r²SCAN gives a thin film exposing the (100) face of MgSnP (about 9 Å thick (on the ordered crystal's own axes), with Cd for the outermost Mg) a work function of 4.00 eV.
PET-OMat-S (machine-learned potential) gives an ordered In$_{0.2}$Al$_{0.8}$N(100) slab in I-4 (7.1 Å film) a surface energy of 3.14 J/m2.
r²SCAN predicts that Ba2Pd4SnSb3 in C222 has a density of states within about 0.4 eV of the Fermi level of 0.499 states/eV per atom.
HSE gives ordered Sn$_{0.25}$Ge$_{0.75}$Se$_{0.875}$Te$_{0.125}$ in Pm a calculated widest gap near the Fermi level of 1.184 eV and a calculated gap between filled and empty levels of 1.184 eV.
GGA-PBEsol predicts that O$_{F}$ (site 2 of 5) in K$_{2}$HTiF$_{7}$ in P2$_{1}$/m (1 in 28) has a calculated gap between filled and empty levels of 0.838 eV.
GGA-PBEsol gives Pb$_{Ag}$ in HfCo$_{4}$Ag in F-43m (1 in 4) a density of states within about 0.4 eV of the Fermi level of 1.269 states/eV per atom, a spin polarisation near the Fermi level of -51.26 %, a net spin moment of the cell of 15.97 μB and a largest spin moment on one atom of 1.138 μB.
PBEsol+U gives a FeP$_{4}$(110) slab in C222$_{1}$ (8.9 Å film) (remark: doubtful: it includes the strain energy of another functional's geometry) a surface energy of 1.40 J/m2.
r²SCAN gives a Ba$_{2}$MgAu$_{6}$Si(11-20) slab in R-3m (10.1 Å film) a work function of 3.89 eV.